(001)-oriented ZrTi2N3 surface (Immm, No. 71), 4.6 Å thick film by PBE => mean distance to the closest neighbouring atom 2.130 Å, separation of the film's two opposite outermost atomic planes 3.130 Å, minimum distance between any two atoms 2.061 Å